Simulation summary

formula & case & method & TS Ru···Cl distance (bond cleavage) [angstrom] & transition-state imaginary-mode wavenumber with immobile slab atoms, sign dropped [cm-1] & total net Bader charge of the adsorbed species in the TS geometry [e] & ZPE(TS) − ZPE(reactant state) [eV] \\
\hline
bond-breaking step RuCl4* → RuCl3* + chlorine adatom on ruthenium (0001) with a preadsorbed CO density of 7.9 nm⁻² & slab area 1.02 × 10⁻¹⁴ cm² per cell & rev-vdW-DF2 & 3.06 & 102 & -0.77 & -0.02 \\